{"formula": "CaH₄O₂BrCl", "sg": "#8", "xc": "AM05", "remark": "without LO-TO splitting", "top zone-centre optical mode [cm^-1]": 3352}